clean Mo(110) surface, MoO2Cl2 adsorbed on a full inhibitor layer of trimethoxy(propyl)silane (bound by Si(nPr)(OMe)3 → SiC5H13O2* + CH2O* + ½ H2; 2.0 per nm²), less one molecule per cell,, in-plane cell area 1.54 nm²
functional: transition-state theory on rev-vdW-DF2//r²SCAN+rVV10
remark: not checked against measurements; with estimated vibrations
Arrhenius activation energy of molecular desorption (400 °C): 4.76 eV
log10 of the rate constant of molecular desorption in s⁻¹ (250 °C): -27.8
log10 of the rate constant of molecular desorption in s⁻¹ (400 °C): -17.5
log10 of the rate constant of molecular desorption in s⁻¹ (550 °C): -11.0

the gas-phase reaction CF3Cl → CF2Cl + F
functional: r²SCAN-D4//PBE0-D3(BJ)
bond dissociation enthalpy at 298 K: 495.6 kJ/mol

the reaction CH3C* → CH3* + C* on Si-terminated NiSi2(111)
functional: rev-vdW-DF2
remark: not checked against measurements
reaction energy (each species adsorbed separately): 0.42 eV

gas-phase reaction TeH(SMe) → Te + MeSH
functional: CCSD(T)//PBE0-D3(BJ)
remark: not checked against measurements; spin-orbit coupling is treated only roughly
reaction enthalpy at 298 K: 114.7 kJ/mol

α-cristobalite SiO2(101) with a single-silanol density of 4.9 nm⁻², reaction O-H* + SiHCl3 → O-SiCl3* + H2 (first ligand exchange), A_cell = 1.63 nm²
functional: r²SCAN+rVV10
remark: not checked against measurements
adsorption energy before reaction (negative if bound): -0.43 eV
reaction energy (from the separated reactants to the separated products): -1.27 eV
reaction energy (from the separated reactants to the adsorbed products, before desorption): -1.32 eV
desorption energy of the gaseous product: 0.05 eV

gaseous Zn(NiPr2)2
functional: PBE0-D3(BJ)
Zn-N distance (centre to ligand): 1.804 Å
intrinsic atomic orbital charge on the central Zn: 1.33 e
Bader charge on the central Zn: 1.06 e

V_O plus 2 N replacing 2 neighboring O, near the a-Al2O3/a-InGa3Zn2O8 heterointerface, d_int = 0.3 Å (in a-InGa3Zn2O8, from interface #1)
functional: HISS
remark: one site in one model; one charge is only metastable; the same calculation in HSE06 missed its lab check
transition level above valence band of amorphous InGa3Zn2O8 (0/-1): 4.46 eV
transition level above valence band of amorphous InGa3Zn2O8 (0/-2): 4.18 eV
transition level above valence band of amorphous InGa3Zn2O8 (-1/-2): 3.89 eV

Sn(NMe2)4 adsorbed on bare MgO(100), intact molecule, surface coverage 0.71 nm^-2
functional: r²SCAN+rVV10
net Bader charge on the adsorbate: -0.27 e
vacuum level shift on adsorption: -0.06 eV

amorphous indium gallium zinc oxide with an atomic ratio of In:Ga:Zn = 1:4:1, In atom (bonded to 6 O; 2.50 Å from the defect) at interstitial H (charge +1; as a hydroxyl; nearest metals In at 2.5 Å, In at 2.7 Å, Ga at 3.0 Å, In at 3.2 Å and In at 3.3 Å)
functional: LAK on r²SCAN geometries
remark: such values missed their lab check, which had only other elements; a learned potential made the glass
quadrupole coupling C_Q of ¹¹⁵In: -122 MHz

homogeneous gas reaction VOCl3 + CH3OH → V(CH3O)(OH)Cl3 (addition route)
functional: transition-state theory with Eckart tunneling on ωB97M-V//ωB97X-D3(BJ)
remark: not checked against measurements; may be far slower at low pressure
log10 of the reaction probability per collision (100 °C, high-pressure limit): -22.4
log10 of the reaction probability per collision (200 °C, high-pressure limit): -18.9
log10 of the reaction probability per collision (300 °C, high-pressure limit): -16.5
log10 of the reaction probability per collision (400 °C, high-pressure limit): -14.8

amorphous InGaZnO4 of low density (4.75 g/cm³), Ga atom (bonded to 4 O; 3.68 Å from the defect) at an O vacancy (charge +2; the missing O was bonded to 3 In; nearest metals In at 2.2 Å, In at 2.3 Å, In at 2.6 Å, Ga at 3.3 Å and Zn at 3.7 Å)
functional: r2SCAN meta-GGA
remark: not checked against measurements; a learned potential made the glass; includes a lasting rearrangement of the glass; without the cell's charged background, about 0.2 eV higher per unit of positive charge; with the core hole its sign may differ
initial-state Ga 1s binding-energy shift (relative to its element's mean in the defect-free film): 0.00 eV
initial-state Ga 1s binding-energy shift (relative to the same atom without the defect): -0.13 eV

the gas-phase dissociative electron attachment e⁻ + Mo(EtCp)2H → Mo(EtCp)2 + H⁻
functional: r²SCAN-D4//ωB97X-D3(BJ)
remark: not checked against measurements
thermochemical threshold energy at 0 K: 1.99 eV